r2SCAN+U+rVV10 shifted to the HSE06 gap predicts that C6H13Cl2Fe2NO11 (space group Cc) has a photon energy at which the direct absorption coefficient reaches 1 μm⁻¹ of 3.80 eV, a calculated absorption threshold measured from the band-gap energy of 0.09 eV, a photon energy at which the direct absorption coefficient reaches 10 μm⁻¹ of 4.21 eV, a direct absorption coefficient at 589 nm of 0.00 per μm and an ideal PCE at 0.5 μm absorber thickness (direct transitions only) of 0.4 %. r2SCAN+U shifted to the HSE06 gap gives F5MgMo (space group P2_1/c) a photon energy at which the direct absorption coefficient reaches 1 μm⁻¹ of 4.52 eV, a calculated absorption threshold measured from the band-gap energy of 0.56 eV, a photon energy at which the direct absorption coefficient reaches 10 μm⁻¹ of 7.93 eV, a direct absorption coefficient at 589 nm of 0.00 per μm and an ideal PCE at 0.5 μm absorber thickness (direct transitions only) of 0.0 %. r2SCAN+rVV10 shifted to the HSE06 gap predicts that C7H5N3O6 (space group P-1) has a photon energy at which the direct absorption coefficient reaches 1 μm⁻¹ of 3.90 eV, a calculated absorption threshold measured from the band-gap energy of 0.04 eV, a photon energy at which the direct absorption coefficient reaches 10 μm⁻¹ of 3.98 eV, a direct absorption coefficient at 589 nm of 0.00 per μm and an ideal PCE at 0.5 μm absorber thickness (direct transitions only) of 0.1 %. r2SCAN shifted to the HSE06 gap predicts that O12TeTm6 (space group R-3) (remark: 4f levels left out) has a photon energy at which the direct absorption coefficient reaches 1 μm⁻¹ of 4.89 eV, a calculated absorption threshold measured from the band-gap energy of 0.17 eV, a photon energy at which the direct absorption coefficient reaches 10 μm⁻¹ of 6.14 eV, a direct absorption coefficient at 589 nm of 0.00 per μm and an ideal PCE at 0.5 μm absorber thickness (direct transitions only) of 0.0 %.